| compound | symmetry | functional | result |
|---|---|---|---|
| PtInSi2 | Cmce, orthorhombic | r2SCAN | formation energy -0.3 eV per atom |
| CaCu3Os4O12 | Im-3, cubic | r2SCAN+U | density 9.36 g/cm³; energy above competing phases 58 meV/atom; states at Fermi level 0.34 per eV per atom |